Calculated properties

Crystal	Case	Method	Remark	Result
Zr-doped GaN (P63mc, 1.39% of Ga sites substituted, 6.1×10²⁰ cm⁻³)	neutral dopants in a periodic supercell, undoped r2SCAN lattice parameters, without SOC	r²SCAN	not checked against measurements	penetration of the Fermi level into the rigid conduction band of the undoped host filled with as many electrons 0.968 eV; density of states at EF with the host bands unperturbed and EF shifted to give the same electron concentration 1.3e+21 per eV per cm³
Cl-doped cubic ZnS (F-43m) with 6.25% of the S sites substituted (1.6×10²¹ cm⁻³)	neutral dopants in a periodic supercell, undoped r2SCAN lattice parameters, without SOC	r²SCAN	not checked against measurements	penetration of the Fermi level into the rigid conduction band of the undoped host filled with as many electrons 1.178 eV; density of states at EF with the host bands unperturbed and EF shifted to give the same electron concentration 8.2e+21 per eV per cm³
γ-InSe (R3m) with Si on 3.12% of the In sites (5.3×10²⁰ cm⁻³)	bulk layered crystal, periodic array of neutral dopants, site beside 3 Se and 1 In (in its layer's upper half, along z), at the undoped r2SCAN+rVV10 lattice, site symmetry 3m, no spin-orbit coupling	TASK on r2SCAN+rVV10 geometries	not checked against measurements; another form is close in energy, and other methods may prefer it	penetration of the Fermi level into the rigid conduction band of the undoped host filled with as many electrons 0.687 eV; density of states at EF with the host bands unperturbed and EF shifted to give the same electron concentration 4.5e+21 per eV per cm³
substitutionally Cl-doped Zn2SnO4 (P4122) (6.25% of O sites, 3.1×10²¹ cm⁻³)	periodic array of neutral dopants, site beside 3 Zn and 1 Sn, at the undoped r2SCAN lattice, no spin-orbit coupling	HSE06 on r2SCAN geometries	not checked against measurements	εF − εc 1.973 eV
GaN (P63mc) at a doping level of 1.2×10²¹ cm⁻³ (2.78% substitution of N by Cl)	neutral dopants in a periodic supercell, undoped r2SCAN lattice parameters, without SOC	TASK on r2SCAN geometries	not checked against measurements	penetration of the Fermi level into the rigid conduction band of the undoped host filled with as many electrons 1.806 eV; density of states at EF with the host bands unperturbed and EF shifted to give the same electron concentration 3.2e+21 per eV per cm³
Al-substituted CdTe (F-43m, 6.25% Al occupancy on the Cd site, 9.0×10²⁰ cm⁻³)	non-SOC calculation, ordered array of charge-neutral dopants, undoped r2SCAN+rVV10 cell parameters	HSE06 on r2SCAN geometries	not checked against measurements	penetration of the Fermi level into the rigid conduction band of the undoped host filled with as many electrons 1.191 eV; density of states at EF with the host bands unperturbed and EF shifted to give the same electron concentration 4.8e+21 per eV per cm³
Br-doped cubic ZnS (F-43m) with 6.25% of the S sites substituted (1.6×10²¹ cm⁻³)	neutral dopants in a periodic supercell, undoped r2SCAN lattice parameters, without SOC	r²SCAN	not checked against measurements; the sampled k-points may miss some valleys	εF − εc for the undoped host with a jellium background at matched electron concentration 1.183 eV
SnO2 (P42/mnm) with I on 1.04% of the O sites (5.7×10²⁰ cm⁻³)	periodic array of neutral dopants, at the undoped r2SCAN lattice, site symmetry m, no spin-orbit coupling	TASK on r2SCAN geometries	not checked against measurements; another form is close in energy, and other methods may prefer it	εF − εc 0.814 eV
ZnO (P63mc) at a doping level of 1.2×10²¹ cm⁻³ (2.78% substitution of Zn by As)	periodic charge-neutral dopants, lattice of the undoped crystal from r2SCAN, site point group m, no spin-orbit coupling	HSE06 on r2SCAN geometries	not checked against measurements; another form is close in energy, and other methods may prefer it	εF − εc 1.018 eV
Zn2SnO4 (P4122) with W on 3.12% of the Zn sites (7.7×10²⁰ cm⁻³)	periodic array of neutral dopants, site beside 6 O, at the undoped r2SCAN lattice, site symmetry 2, no spin-orbit coupling	TASK on r2SCAN geometries	not checked against measurements	penetration of the Fermi level into the rigid conduction band of the undoped host filled with as many electrons 0.888 eV; density of states at EF with the host bands unperturbed and EF shifted to give the same electron concentration 1.6e+21 per eV per cm³
In-doped MgZnO2 (Pmc2₁), 12.5% In_Mg, 2.6×10²¹ cm⁻³	neutral dopants arranged periodically in an ordered alloy, fixed undoped r2SCAN cell, without spin-orbit interaction	HSE06 on r2SCAN geometries	not checked against measurements	εF − εc for the undoped host with a jellium background at matched electron concentration 1.692 eV
Ge-doped cubic BN (F-43m) with 1.56% of the B sites substituted (1.3×10²¹ cm⁻³)	neutral dopants in a periodic supercell, undoped r2SCAN lattice parameters, without SOC	TASK on r2SCAN geometries	not checked against measurements	εF − εc 0.502 eV